Calculated properties

crystal, space group, functional, result
In5NAs4, Imm2, DFT-PBEsol, cell volume per atom 25.1 Å³ per atom
In2TeSSe, Cc, DFT-PBEsol, conduction-band effective mass 0.21 mₑ